Formula; Symmetry; System; Theory; Remark; Result
trigonal Ga2TeS; P-3m1; 2D form, 4 layers thick; CHGNet 0.3.0+D3(BJ) (machine-learned potential); -; cleaving energy 0.42 J/m²
orthorhombic Mn3Co5; Pmm2; -; DFT-LDA; -; magnetization M 0.44 Bohr magnetons per atom
In2PAs; Pmc21; -; GW (G0W0@r²SCAN); -; calculated band gap 0.84 eV
Tl2Cu2GeTe4; Fmm2; neutral Tl-on-Te antisite (site 2 of 2), 36-atom cell; hybrid DFT (HSE06); doubtful; "calculated largest spacing between adjacent energy levels near the Fermi level 0.457 eV; calculated electronic gap between occupied and empty levels 0.000 eV"
Mg2RhIn3; Pmma; -; rev-vdW-DF2; -; average DOS within approximately ±0.4 eV of the Fermi level 0.349 states/eV per atom
monoclinic Cu3AgSb4; Cm; -; r²SCAN-L; doubtful: it includes the strain energy of another functional's geometry; energy of mixing ΔE_mix (reference states: AgSb and CuSb, both in space group Cmcm) 22.95 meV per atom
CrCo2Ge; Fm-3m; (110) surface, 6.0 Å film; DFT (r2SCAN); -; "average DOS within approximately ±0.2 eV of the Fermi level 0.868 states/eV per atom; spin polarisation near the Fermi level 46.88 %; maximum site-projected spin moment 3.053 μ_B"
ScInCr2O8; P-3m1; -; hybrid DFT (HSE06); -; "lowest photon energy hν with α ≥ 10 μm⁻¹ 3.275 eV; R(589 nm) 13.46 %; refractive index at a wavelength of 589 nm 2.159; k (589 nm) 0.000; refractive index at a wavelength of 193 nm 2.124; k (193 nm) 1.226"
tetragonal Y3Ge2 (1 0 0); P4/mbm; 7.5 Å slab; r²SCAN+D3(BJ); -; calculated band gap 0.00 eV
monoclinic Ru2Rh3Pt4 (1 0 0); C2/m; 10.9 Å slab; hybrid DFT (HSE06); -; average DOS within approximately ±0.2 eV of the Fermi level 0.969 states/eV per atom
Ta8Ag; I4/mmm; (100) surface, 9.6 Å film; hybrid DFT (HSE06); doubtful: it includes the strain energy of another functional's geometry; surface energy γ 3.27 J/m²
Pt2PdNi6; P42/mnm; (100) surface, 3.8 Å film; DFT (PBEsol); -; work function φ 4.84 eV
Fe4Pt; I4/m; -; DFT (r2SCAN); -; "a-axis lattice constant 6.595 Å; cell parameter along the c axis 2.906 Å"
tetragonal CaY3Ag4; P4/mmm; neutral yttrium self-interstitial, 32-atom cell, chemical potentials of the pure elements; PET-OMat-S (machine-learned potential); -; defect formation energy 3.05 eV
monoclinic In4Bi (0 1 0); C2/m; 4.7 Å slab; hybrid DFT (HSE06); -; average DOS within approximately ±0.2 eV of the Fermi level 0.303 states/eV per atom
Cs2Tl3Cl5; C2/m; (010) surface, 9.1 Å film; DFT (r2SCAN); -; surface energy γ 0.13 J/m²